First-principles data

Calculations on interstitial Au in amorphous InGaZnO$_4$ (charge q = +1, average of all cells) with r²SCAN (remark: a learned potential made the glass) yield a Bader charge of Au (at the transition state of migration) of 0.41 e, a net spin moment (at the transition state of migration) of 0.0 μB, a distance from Au to its nearest atom (at the transition state of migration) of 2.05 Å and a strain energy of the glass (at the transition state of migration) of 2.78 eV.

Calculations on Au diffusing by the vacancy mechanism in RuSi (Pm$\bar{3}$m) (on the Ru sublattice, in a pair with one Ru vacancy) with r²SCAN yield a Bader charge of Au (at the transition state) of -0.92 e, a magnetic moment of Au (at the transition state) of 0 μB, a relaxation volume (at the transition state) of 9.2 Å³, a shortest Au-Si distance (at the transition state) of 2.58 Å and a shortest Au-Ru distance (at the transition state) of 2.85 Å.